Computed values

At the r²SCAN+rVV10 level, Cu4HfTe4 [No. 121] shows an E_form of -0.33 eV atom⁻¹.
At the r2SCAN meta-GGA level, Cr9Mn3S16 [No. 160] shows an E_form of -1.07 eV atom⁻¹.
According to r2SCAN meta-GGA, SrCaGa2 [Cmcm] has an E_form of -0.48 eV atom⁻¹.
According to r2SCAN meta-GGA, MgO6PbTe [No. 163] has an E_form of -1.50 eV atom⁻¹.
At the r²SCAN+rVV10 level, Cs2La2Se6Zr [No. 12] shows an E_form of -1.93 eV atom⁻¹.
According to r²SCAN+rVV10, Cl6Cs2IrRb [No. 225] has an E_form of -1.74 eV atom⁻¹.
At the r2SCAN meta-GGA level, Sn3Y4Zn [No. 25] shows an E_form of -0.75 eV atom⁻¹.
At the r²SCAN+rVV10 level, I2Na [No. 15] shows an E_form of -0.90 eV atom⁻¹.
According to r2SCAN meta-GGA, BaCO3 [No. 15] has an E_form of -2.42 eV atom⁻¹. Experiment gives BaCO3 (witherite, Pnma) a formation enthalpy of -1216.3 kJ/mol (298 K).
At the r2SCAN meta-GGA level, BaLa7Mg5Nb3O24 [No. 1] shows an E_form of -3.38 eV atom⁻¹.
According to r²SCAN+U, Li2Ni2O6Pd [No. 12] has an E_form of -1.25 eV atom⁻¹.
According to r²SCAN+rVV10, KNaBeI4 [P21/m] has an E_form of -1.17 eV atom⁻¹.
According to r2SCAN meta-GGA, CNb4Te5 [No. 12] has an E_form of -0.55 eV atom⁻¹.
At the r²SCAN+U level, Cu2F8Sb [No. 12] shows an E_form of -2.06 eV atom⁻¹.
At the r²SCAN+rVV10 level, Ba8IrF2 [C2/m] shows an E_form of -1.20 eV atom⁻¹.
At the r²SCAN+rVV10 level, CeRb3S6Tb2 [No. 12] shows an E_form of -2.16 eV atom⁻¹.
At the r2SCAN meta-GGA level, CCsNO [No. 46] shows an E_form of -1.09 eV atom⁻¹.
At the r2SCAN meta-GGA level, LiO5RbSi2 [No. 4] shows an E_form of -2.81 eV atom⁻¹.
At the r2SCAN meta-GGA level, β-Ca2(SO4)2·H2O shows an E_form of -2.10 eV atom⁻¹.
According to r2SCAN meta-GGA, NiPt2V [No. 59] has an E_form of -0.50 eV atom⁻¹.
According to r2SCAN meta-GGA, Lu3Ru2Ge3 [Cmcm] has an E_form of -0.82 eV atom⁻¹.
According to r2SCAN meta-GGA, MgO6PaPu [No. 163] has an E_form of -3.28 eV atom⁻¹.
At the r2SCAN meta-GGA level, SiSnY [No. 63] shows an E_form of -0.60 eV atom⁻¹.
According to r²SCAN+rVV10, LiNb6Cl19 [Pmma] has an E_form of -1.70 eV atom⁻¹.